Computed values

* Sr-Mg-Zn compound SrMg6Zn4 (P-6m2, no. 187): PBEsol+D3(BJ) density of states within about 0.4 eV of the Fermi level 0.381 states/eV per atom
* Sr-Cu-Al compound Sr2Cu3Al6 (P31m, no. 157), neutral interstitial N atom, 33-atom host supercell, chemical potentials taken from the elemental phases: BEEF-vdW (remark: doubtful: it includes the strain energy of another functional's geometry) formation energy -1.0 eV
* InGa2AsSb2 (Imm2, no. 44): PET-OMat-S (machine-learned potential) shear modulus (Hill average) 26.26 GPa, Young's modulus (Hill average) 66.05 GPa, Poisson's ratio (Hill average) 0.257, Vickers hardness (empirical estimate) 3.966 GPa
* PtOF2, Cl substituting for F (2-fold site) in a sheet, 1 in 16: N12-SX (remark: doubtful) electron affinity 7.3 eV
* Ag4GeSb3Te8 (R-3m, no. 166), P-on-Te substitution (next to 3 Ag and 3 Sb), substituted fraction x = 1/16: HSE06 density of states within about 0.4 eV of the Fermi level 0.249 states/eV per atom
* Ag-Cu-Al compound AgCuAl3 (I4mm, no. 107), (110)-oriented surface, 4.0-Å-thick slab: r2SCAN (remark: doubtful) density of states within about 0.2 eV of the Fermi level 0.416 states/eV per atom
* SrMnPdAs2 (I-4m2): optB86b-vdW density of states within about 0.2 eV of the Fermi level 0.546 states/eV per atom, spin polarisation near the Fermi level 14.53 %, largest spin moment on one atom 3.231 μB
* rhodium cobalt antimonide (RhCo3Sb12) (R-3, no. 148), Bi-on-Sb substitution (next to 1 Co, 1 Rh and 2 Sb), substituted fraction x = 1/24: LC-ωPBE calculated widest gap near the Fermi level 3.998 eV, calculated gap between filled and empty levels 3.998 eV
* K2NaYCl6 (R-3): WC (remark: doubtful: the cell and its end members may not have kept one structure) energy of mixing from K3YCl6 and Na3YCl6 in the R-3 structure -6.967 meV/atom
* NbFe2Te3 (P21/m), sheet, 2 layers: rVV10 work function 4.5 eV
* plutonium nickel carbide (PuNiC2) (Amm2, no. 38), (010)-oriented surface, 9.0-Å-thick slab: PBEsol density of states within about 0.2 eV of the Fermi level 1.821 states/eV per atom, spin polarisation near the Fermi level 79.25 %, largest spin moment on one atom 4.592 μB
* Y-Ir-In compound Y5Ir4In (P4/mmm, no. 123): r2SCAN lattice constant a 3.354 Å, lattice constant c 18.92 Å
* Ga-Al compound GaAl5 (P-3m1, no. 164), neutral Al on the Ga site, 24-atom host supercell, Ga-rich regime: SCAN (remark: doubtful: it includes the strain energy of another functional's geometry) formation energy -0.2 eV
* titanium bismuth nitride (Ti6Bi2N) (P-3m1, no. 164), (0001)-oriented surface, 14.4-Å-thick slab: r²SCAN+rVV10+SOC density of states within about 0.2 eV of the Fermi level 1.098 states/eV per atom
* MoSi7C8 (I-4m2, no. 119): LDA density of states within about 0.4 eV of the Fermi level 0.258 states/eV per atom, largest spin moment on one atom 0.002 μB
* barium gold phosphide (Ba2AuP) (R3m, no. 160), (11-20)-oriented surface, 4.6-Å-thick slab: HSE06 calculated smallest direct gap 1.721 eV